Task: estimate the r2SCAN with spin–orbit coupling result for hole-type charge carriers in TiGa2O5 (C2/c).
Answer: largest ratio of power factor to scattering time at room temperature 23 ×10¹⁰ W/(m K² s), largest ratio of power factor to scattering time at 600 K 39 ×10¹⁰ W/(m K² s) and largest ratio of power factor to scattering time at 900 K 44 ×10¹⁰ W/(m K² s)

Task: estimate the r2SCAN with spin–orbit coupling result for electron transport in HfS3 (P21/m).
Answer: (PF/τ)_max (300 K, abs(S) ≥ 100 μV/K) 8.0 ×10¹⁰ W/(m K² s) and (PF/τ)_max (600 K, abs(S) ≥ 100 μV/K) 29 ×10¹⁰ W/(m K² s)

Task: estimate the HSE06 with spin–orbit coupling result for hole-type charge carriers in LiB13C2 (Imma).
Answer: (PF/τ)_max (300 K, abs(S) ≥ 100 μV/K) 6.0 ×10¹⁰ W/(m K² s)

Q: What does r2SCAN with spin–orbit coupling give for electron transport in LiHC2O2 (P-1)?
A: The largest ratio of power factor to scattering time at room temperature is 12 ×10¹⁰ W/(m K² s), the largest ratio of power factor to scattering time at 600 K is 18 ×10¹⁰ W/(m K² s) and the largest ratio of power factor to scattering time at 900 K is 16 ×10¹⁰ W/(m K² s).

Task: estimate the HSE06 with spin–orbit coupling result for electron transport in SnBi2CaO6 (R3).
Answer: largest ratio of power factor to scattering time at room temperature 11 ×10¹⁰ W/(m K² s), largest ratio of power factor to scattering time at 600 K 20 ×10¹⁰ W/(m K² s) and largest ratio of power factor to scattering time at 900 K 24 ×10¹⁰ W/(m K² s)

Task: estimate the HSE06 with spin–orbit coupling result for electron transport in ScBiO4 (P2/c).
Answer: (PF/τ)_max (300 K, abs(S) ≥ 100 μV/K) 2.8 ×10¹⁰ W/(m K² s) and (PF/τ)_max (600 K, abs(S) ≥ 100 μV/K) 12 ×10¹⁰ W/(m K² s)

Q: What does r2SCAN with spin–orbit coupling give for electron transport in InHgPSe (R3m) (remark: The undoped crystal's own electrons and holes change the coefficient by 10 μV/K or more up to 10¹⁸ per cm³ at 600 K and up to 10¹⁸ at 900 K, and the second set's often at heavier doping and lower temperature too. Those values hang on the gap, and on giving electrons and holes the same relaxation time. r2SCAN usually makes a gap too narrow. HSE06 gives these bands a gap of 0.55 eV)?
A: The largest ratio of power factor to scattering time at room temperature is 0.66 ×10¹⁰ W/(m K² s), the largest ratio of power factor to scattering time at 600 K is 2.0 ×10¹⁰ W/(m K² s) and the largest ratio of power factor to scattering time at 900 K is 3.9 ×10¹⁰ W/(m K² s).

Q: What does r2SCAN with spin–orbit coupling give for electron transport in TiZrCa2Si2O10 (P-1) (remark: The electrons are so heavy that they may hop rather than move in bands, which the calculation assumes)?
A: The largest ratio of power factor to scattering time at room temperature is 11 ×10¹⁰ W/(m K² s), the largest ratio of power factor to scattering time at 600 K is 10 ×10¹⁰ W/(m K² s) and the largest ratio of power factor to scattering time at 900 K is 9.3 ×10¹⁰ W/(m K² s).

Q: What does r2SCAN with spin–orbit coupling give for hole-type charge carriers in Sn2Ru3Nb2 (R3m) (remark: The undoped crystal's own electrons and holes change the coefficient by 10 μV/K or more up to 10¹⁸ per cm³ at 300 K, up to 10¹⁹ at 600 K and up to 10²⁰ at 900 K, and the second set's often at heavier doping and lower temperature too. Those values, of which some even have their sign reversed, hang on the gap, and on giving electrons and holes the same relaxation time. HSE06 gives these bands a gap of 0.69 eV)?
A: The largest ratio of power factor to scattering time at room temperature is 14 ×10¹⁰ W/(m K² s), the largest ratio of power factor to scattering time at 600 K is 37 ×10¹⁰ W/(m K² s) and the largest ratio of power factor to scattering time at 900 K is 62 ×10¹⁰ W/(m K² s).

Task: estimate the r2SCAN with spin–orbit coupling result for electron transport in CuLaSrTe2S (Cmcm) (remark: The undoped crystal's own electrons and holes change the coefficient by 10 μV/K or more up to 10¹⁸ per cm³ at 900 K, and the second set's often at heavier doping and lower temperature too. Those values hang on the gap, and on giving electrons and holes the same relaxation time. r2SCAN usually makes a gap too narrow. HSE06 gives these bands a gap of 1.07 eV).
Answer: largest ratio of power factor to scattering time at room temperature 3.5 ×10¹⁰ W/(m K² s), largest ratio of power factor to scattering time at 600 K 9.5 ×10¹⁰ W/(m K² s) and largest ratio of power factor to scattering time at 900 K 17 ×10¹⁰ W/(m K² s)

Task: estimate the r2SCAN with spin–orbit coupling result for electron transport in Ga7InAs8 (F-43m) (remark: The undoped crystal's own electrons and holes change the coefficient by 10 μV/K or more up to 10¹⁸ per cm³ at 900 K, and the second set's often at heavier doping and lower temperature too. Those values hang on the gap, and on giving electrons and holes the same relaxation time. r2SCAN usually makes a gap too narrow. HSE06 gives these bands a gap of 1.00 eV).
Answer: largest ratio of power factor to scattering time at room temperature 0.79 ×10¹⁰ W/(m K² s), largest ratio of power factor to scattering time at 600 K 6.3 ×10¹⁰ W/(m K² s) and largest ratio of power factor to scattering time at 900 K 21 ×10¹⁰ W/(m K² s)

Task: estimate the HSE06 with spin–orbit coupling result for hole-type charge carriers in Sn2SeS3 (Cm).
Answer: largest ratio of power factor to scattering time at room temperature 19 ×10¹⁰ W/(m K² s), largest ratio of power factor to scattering time at 600 K 34 ×10¹⁰ W/(m K² s) and largest ratio of power factor to scattering time at 900 K 50 ×10¹⁰ W/(m K² s)

Q: What does HSE06 with spin–orbit coupling give for holes in CsLaCdTe3 (Cmcm)?
A: The (PF/τ)_max (300 K, abs(S) ≥ 100 μV/K) is 5.5 ×10¹⁰ W/(m K² s).

Task: estimate the HSE06 with spin–orbit coupling result for hole-type charge carriers in Ca2NI (P63/mmc).
Answer: (PF/τ)_max (300 K, abs(S) ≥ 100 μV/K) 2.9 ×10¹⁰ W/(m K² s)

Task: estimate the HSE06 with spin–orbit coupling result for electron transport in SnInTe (R-3m).
Answer: (PF/τ)_max (300 K, abs(S) ≥ 100 μV/K) 0.82 ×10¹⁰ W/(m K² s)

Task: estimate the HSE06 with spin–orbit coupling result for electron transport in AgNbO7Se2 (Cmcm).
Answer: largest ratio of power factor to scattering time at room temperature 16 ×10¹⁰ W/(m K² s), largest ratio of power factor to scattering time at 600 K 31 ×10¹⁰ W/(m K² s) and largest ratio of power factor to scattering time at 900 K 46 ×10¹⁰ W/(m K² s)

Task: estimate the r2SCAN with spin–orbit coupling result for hole-type charge carriers in Ga2Mg3S6 (R3).
Answer: largest ratio of power factor to scattering time at room temperature 12 ×10¹⁰ W/(m K² s), largest ratio of power factor to scattering time at 600 K 19 ×10¹⁰ W/(m K² s) and largest ratio of power factor to scattering time at 900 K 20 ×10¹⁰ W/(m K² s)

Q: What does r2SCAN with spin–orbit coupling give for hole-type charge carriers in AlCdAsSe (R3m)?
A: The largest ratio of power factor to scattering time at room temperature is 7.2 ×10¹⁰ W/(m K² s), the largest ratio of power factor to scattering time at 600 K is 24 ×10¹⁰ W/(m K² s) and the largest ratio of power factor to scattering time at 900 K is 49 ×10¹⁰ W/(m K² s).

Task: estimate the r2SCAN with spin–orbit coupling result for electron transport in orthorhombic RuB2 (remark: The undoped crystal's own electrons and holes change the coefficient by 10 μV/K or more up to 10²¹ per cm³ at 300 K, up to 10²¹ at 600 K and up to 10²¹ at 900 K, and the second set's often at heavier doping and lower temperature too. Those values hang on the overlap, and on giving electrons and holes the same relaxation time. r2SCAN can close a real gap. HSE06 gives these bands no gap).
Answer: largest ratio of power factor to scattering time at room temperature 0.077 ×10¹⁰ W/(m K² s), largest ratio of power factor to scattering time at 600 K 0.34 ×10¹⁰ W/(m K² s) and largest ratio of power factor to scattering time at 900 K 0.88 ×10¹⁰ W/(m K² s)

Task: estimate the HSE06 with spin–orbit coupling result for electron transport in La2BaO4 (Fd-3m).
Answer: (PF/τ)_max (300 K, abs(S) ≥ 100 μV/K) 2.8 ×10¹⁰ W/(m K² s) and (PF/τ)_max (600 K, abs(S) ≥ 100 μV/K) 12 ×10¹⁰ W/(m K² s)

Task: estimate the r2SCAN with spin–orbit coupling result for hole-type charge carriers in Zn2GeF6 (P-31m).
Answer: largest ratio of power factor to scattering time at room temperature 8.8 ×10¹⁰ W/(m K² s), largest ratio of power factor to scattering time at 600 K 26 ×10¹⁰ W/(m K² s) and largest ratio of power factor to scattering time at 900 K 42 ×10¹⁰ W/(m K² s)

Task: estimate the r2SCAN with spin–orbit coupling result for hole-type charge carriers in stannite CdCu2SiTe4 (remark: The undoped crystal's own electrons and holes change the coefficient by 10 μV/K or more up to 10¹⁸ per cm³ at 600 K and up to 10¹⁹ at 900 K, and the second set's often at heavier doping and lower temperature too. Those values hang on the gap, and on giving electrons and holes the same relaxation time. r2SCAN usually makes a gap too narrow. HSE06 gives these bands a gap of 1.10 eV).
Answer: (PF/τ)_max (600 K, abs(S) ≥ 100 μV/K) 17 ×10¹⁰ W/(m K² s)

Q: What does r2SCAN with spin–orbit coupling give for hole-type charge carriers in SnCdCa (P-62m) (remark: The undoped crystal's own electrons and holes change the coefficient by 10 μV/K or more up to 10²⁰ per cm³ at 300 K, up to 10²⁰ at 600 K and up to 10²⁰ at 900 K, and the second set's often at heavier doping and lower temperature too. Those values, of which some even have their sign reversed, hang on the overlap, and on giving electrons and holes the same relaxation time. r2SCAN can close a real gap. HSE06 gives these bands no gap)?
A: The largest ratio of power factor to scattering time at room temperature is 2.3 ×10¹⁰ W/(m K² s), the largest ratio of power factor to scattering time at 600 K is 8.7 ×10¹⁰ W/(m K² s) and the largest ratio of power factor to scattering time at 900 K is 16 ×10¹⁰ W/(m K² s).

Task: estimate the r2SCAN with spin–orbit coupling result for electron transport in GaCu2BSe4 (I-4).
Answer: (PF/τ)_max (300 K, abs(S) ≥ 100 μV/K) 1.5 ×10¹⁰ W/(m K² s), (PF/τ)_max (600 K, abs(S) ≥ 100 μV/K) 13 ×10¹⁰ W/(m K² s) and (PF/τ)_max (900 K, abs(S) ≥ 100 μV/K) 30 ×10¹⁰ W/(m K² s)